Calculated properties

Compound, Symmetry, Theory, Formation energy from the elements [eV/atom]
Sr2GaN, Pnma, DFT-HSE06, -0.49
Zn16Si16Sb31As, C2, HSEsol, -0.03
BaTi4O9, Pmmn, r²SCAN+U, -3.35
NdGaSi, I4_1md, r²SCAN+rVV10, -0.82